Formula	Symmetry	System	Theory	Remark	Result
Fe4Ga4HfIr4Ti2Zr	I-42m	-	PET-OMat-S (machine-learned potential)	-	S-wave velocity of the polycrystalline material 2.787 km s⁻¹; Θ_D (elastic) 382.1 K
Mg2LaSnGe	-	(100) film, about 9 Å thick, with Cd for the outermost Mg	r2SCAN	doubtful	N(E) within ~0.2 eV of E_F 0.314 states/eV per atom
CdMgSTe	Cm	-	MACE-MPA-0+D3(BJ) (machine-learned potential)	-	Hill shear modulus 13.69 GPa; VRH-averaged elastic modulus E 37.45 GPa; energy relative to the composition-weighted average of MgCdTe2 and MgCdS2 in their Cm forms 43.79 meV per atom; ν_H 0.367; longitudinal acoustic velocity (polycrystalline average) 3.901 km s⁻¹; S-wave velocity of the polycrystalline material 1.786 km s⁻¹
NaSO2Br	P21/m	neutral S-on-Br antisite, 30-atom cell	DD-r2SCANH	-	calculated E_gap (HOMO-LUMO) 3.114 eV; net magnetic moment of the simulation cell (spin only) 1 μB; highest spin magnetic moment among all atomic sites 0.204 μB
CoAu2In2	P3m1	Li substituting for Au (11-fold site), 1 in 12	HSEsol	-	N(E) within ~0.4 eV of E_F 0.249 states/eV per atom; highest spin magnetic moment among all atomic sites 2.040 μB
HOSeY	P2_1/m	-	SevenNet-l3i5+D3(BJ) (machine-learned potential)	-	min. optical phonon freq. at Γ (imag. as negative) 85.21 cm^-1
double perovskite Ba2EuO6Sb	-	substitutional La impurity at the Ba site (La(Ba)), sublattice concentration 1/8	r2SCAN	-	substitutional energy -1.61 eV
Cd2HgTe6Zn3	Cm	-	Hartree-Fock	-	calculated band gap E_g 7.08 eV
Mg5Sc3	Cmmm	-	optPBE-vdW	-	N(E) within ~0.4 eV of E_F 0.899 states/eV per atom
Co10IrNi3	P3m1	-	SevenNet-0 (machine-learned potential)	-	E_form 0.04 eV/atom
Au3In2Ni3Pd	Cm	-	MACE-MPA-0 (machine-learned potential)	-	bulk modulus K 128 GPa
CdMgSe2	P-4m2	substitutional Bi impurity at the Se site (Bi(Se)), sublattice concentration 1/16	PBEsol	-	substitutional energy 3.19 eV
Au2HfZr3	P4mm	-	SevenNet-l3i5 (machine-learned potential)	-	cell volume per atom 21.2 Å3/atom
LaPd2Sc	P4/mmm	-	MACE-MPA-0 (machine-learned potential)	-	cell volume per atom 21.2 Å3/atom
H4I2MgO2	C2/m	substitutional S impurity at the I site (S(I)), sublattice concentration 1/6	GW (G0W0 from r2SCAN)	doubtful	calculated maximum gap around the Fermi energy 3.231 eV
Al3Cu2Ir2Ni	Cmm2	neutral N interstitial (N(i)), 32-atom supercell, referenced to the pure elements	LDA	doubtful: it includes the strain energy of another functional's geometry	energy of formation 0.56 eV
AlCo4GeMn2	R-3m	substitutional Cd impurity at the Mn site (Cd(Mn)), sublattice concentration 1/8	WC	-	N(E) within ~0.4 eV of E_F 0.652 states/eV per atom; electron spin polarization in an energy window around E_F 39.41 %; net magnetic moment of the simulation cell (spin only) 31.92 μB; highest spin magnetic moment among all atomic sites 2.960 μB
(10-11)-oriented CuPt4 surface	R-3m	4.7 Å thick	r2SCAN	doubtful: the cells may differ in a second way, such as a distortion that only some of them made, so their differences needn't come from the stated change	γ_surf 1.90 J m-2
Mg2Pd3Sb	P-3m1	(11-20) surface, 9.1 Å film	HSE06	-	work function φ 4.13 eV
NiSbSn	R-3m	substitutional Pb impurity at the Sb site (Pb(Sb)), sublattice concentration 1/8	PBEsol	-	N(E) within ~0.4 eV of E_F 0.526 states/eV per atom
Fe2KLaO6	P4/mmm	neutral missing K atom (v(K)), simulation box of 40 atoms	HISS	-	net magnetic moment of the simulation cell (spin only) 31 μB; highest spin magnetic moment among all atomic sites 3.684 μB
In3Sc12Ti	P4/mmm	neutral O interstitial (O(i)), 32-atom supercell, referenced to the pure elements	LDA	doubtful: it includes the strain energy of another functional's geometry	energy of formation -6.92 eV
Ba2SnTe3	P-3m1	(11-20) surface, 4.8 Å film	HSE06	-	E_vac − E_CBM 2.12 eV
(010)-oriented In2Sc3Se6 surface	C2/m	17.3 Å thick	HSE06	-	work function φ 5.15 eV